Formula, System, Theory, Remark, ¹⁷O C_Q [MHz]
low-density a-InGaZnO4 (ρ = 5.53 g/cm³), "O atom (bonded to 4 In; 3.57 Å from the defect) at interstitial H (charge -1; as a hydroxyl; nearest metals In at 2.6 Å, In at 2.7 Å, In at 2.9 Å, Ga at 3.1 Å and In at 3.3 Å)", HSE06 on r2SCAN geometries, "such values missed their lab check; a learned potential made the glass; metals trap two of the electrons, and in HSE06 such forms are almost never as stable as charge +1", 3.96